Calculated properties

Task: estimate the rev-vdW-DF2 result for the band of the bend of SiH bonded to two Ge and Si (the lower in wavenumber of 2 such; one mode per cell) at the reacting site before the step Cl* + H* → HCl(g) (at neighbouring atoms of two dimers in one row (Si-Cl and Si-H)) on otherwise clean Si0.25Ge0.75(001)-2×1 (lateral cell size 2.5 nm²) (remark: not checked against measurements).
Answer: infrared intensity I⊥ (per cell, field perpendicular to the surface plane) 0.0 km/mol

Task: estimate the r2SCAN+rVV10 result for the band of the Ga-O stretch of OH bonded to Ga (one mode per cell) at the reacting site before the step O-H* + SiH3(NiPr2) → O-SiH3* + HNiPr2 on InGaZnO4 (amorphous, surface OH: 6.9 nm⁻²) (lateral cell size 1.2 nm²) (remark: not checked against measurements; one small patch, and a learned potential made the glass).
Answer: infrared intensity I⊥ (per cell, field perpendicular to the surface plane) 19 km/mol

Task: estimate the r2SCAN+rVV10 result for the band of the rock of SiH2 bonded to two Ge (one mode per cell) at the reacting site after the step SiH2(g) → SiH2* (at neighbouring atoms of two dimers in one row (bare Ge and bare Ge)) on clean, 2×1-reconstructed (001) face of silicon (lateral cell size 2.4 nm²) (remark: not checked against measurements; the product may have lower forms).
Answer: infrared intensity I⊥ (per cell, field perpendicular to the surface plane) 0.5 km/mol

Q: What does PBEsol give for the band of the Si-O stretch of OH bonded to Si (the lower in wavenumber of 2 such; 5 modes per cell) on α-quartz SiO2(10-10) with 7.6 vicinal silanols per nm² (1.3 nm² cell) (remark: not checked against measurements; rough, from few k-points)?
A: The sum of the two in-plane components of the infrared intensity per cell is 1700 km/mol.

Q: What does PBEsol give for the band of the torsion of OH bonded to Hf (mixed with the Hf-O stretch of OH bonded to Hf; one mode per cell) at the reacting site before the step O-H* + GaEt3 → O-GaEt2* + C2H6 on hydroxylated monoclinic HfO2(-111), with 2.3 terminal OH and 2.3 bridging OH per nm² (1.3 nm² cell) (remark: not checked against measurements; rough, from few k-points)?
A: The sum of the two in-plane components of the infrared intensity per cell is 45 km/mol.

Task: estimate the rev-vdW-DF2 result for the band of the antisymmetric deformation of CH3 bonded to N (mixed with the antisymmetric deformation of CH3 bonded to C; 4 modes per cell) at the reacting site after the step N-H* + Mo(NtBu)2(NMe2)2 → N-Mo(NtBu)2(NMe2)* + HNMe2 on β-Si3N4(0001) functionalized with NH2 at 6.0/nm² and NH at 6.0/nm² (lateral cell size 1.5 nm²) (remark: not checked against measurements; the product may have lower forms).
Answer: infrared intensity I⊥ (per cell, field perpendicular to the surface plane) 6.3 km/mol

Task: estimate the PBEsol result for the band of the symmetric C-H stretch of CH3 bonded to N (6 modes per cell) at the reacting site after the step Ti(NMe2)4 → Ti(NMe2)3* + NMe2* on Ru(0001) with hcp-site O at one-quarter-monolayer coverage in a (2×2) arrangement (lateral cell size 1.0 nm²) (remark: not checked against measurements; the product may have lower forms).
Answer: infrared intensity I⊥ (per cell, field perpendicular to the surface plane) 87 km/mol

Task: estimate the rev-vdW-DF2 result for the band of the rock of CH3 bonded to C (4 modes per cell) at the reacting site after the step Ru(dmbd)(CO)3 → Ru(dmbd)(CO)2* + CO* (dmbd = 2,3-dimethylbutadiene) on bare molybdenum (110) substrate (lateral cell size 1.1 nm²) (remark: not checked against measurements; the product may have lower forms).
Answer: infrared intensity I⊥ (per cell, field perpendicular to the surface plane) 12 km/mol

Q: What does rev-vdW-DF2 give for the band of the Hf-Cl stretch of Cl bonded to Hf (one mode per cell) at the reacting site after the step O-H* + HfCl4 → O-HfCl3* + HCl on Al2O3 (amorphous, surface OH: 7.2 nm⁻²) (lateral cell size 1.1 nm²) (remark: not checked against measurements; one small patch, and a learned potential made the glass; other bonds also changed, which the equation doesn't show; the product may have lower forms; less sure, as it couples to atoms that were held)?
A: The infrared intensity I⊥ (per cell, field perpendicular to the surface plane) is 21 km/mol.

Task: estimate the PBEsol result for the band of the bend of OH bonded to three Zn (the higher in wavenumber of 2 such; one mode per cell) at the reacting site after the step O-H* + SiMe3(NMe2) → O-SiMe3* + HNMe2 on hydroxylated wurtzite ZnO(0001) (5.6 bridging OH/nm²) (lateral cell size 1.1 nm²) (remark: not checked against measurements; the slab has an unscreened polarization field; the product may have lower forms).
Answer: infrared intensity I⊥ (per cell, field perpendicular to the surface plane) 0.2 km/mol

Q: What does rev-vdW-DF2 give for the band of the antisymmetric C-H stretch of CH3 bonded to N (the lower in wavenumber of 2 such; 7 modes per cell) at the reacting site after the step O-H* + Hf(NMe2)4 → O-Hf(NMe2)3* + HNMe2 on 4H-SiC(0001) surface with each topmost Si atom terminated by one OH group (lateral cell size 1.0 nm²) (remark: not checked against measurements; an idealized termination; the product may have lower forms)?
A: The infrared intensity I⊥ (per cell, field perpendicular to the surface plane) is 65 km/mol.

Task: estimate the r2SCAN+rVV10 result for the band of the wag of CH2 bonded to C and N (3 modes per cell) at the reacting site after the step Si-H* + Hf(NEtMe)4 → Si-Hf(NEtMe)3* + HNEtMe on H-saturated Si0.5Ge0.5(100)-(2×1) with one H per dimerized surface atom (lateral cell size 1.2 nm²) (remark: not checked against measurements; one random arrangement of the alloy; the product may have lower forms).
Answer: infrared intensity I⊥ (per cell, field perpendicular to the surface plane) 6.3 km/mol